Computed values

Compound & Space group & Case & Functional & Result \\
\hline
Ta2W2Ge3Si5 & Pm & - & GGA-PBEsol & formation energy -0.3 eV per atom \\
NaLaZn2Cd2P4 & Pm & +3% uniaxial strain along [010], other dimensions held & GGA-PBEsol & energy relative to the unstrained cell 6.800 meV/atom; uniaxial stress, positive in tension 3.635 GPa \\
Nb2WTaO8 & Pmmm & on the lattice of Nb2WVO8 & GGA-PBEsol & density of states within about 0.4 eV of the Fermi level 0.491 states/eV per atom \\
sodium ferrite (NaFeO2) & C2/m & +2.4% biaxial strain in the (100) plane & r²SCAN & computed band gap 1.1 eV \\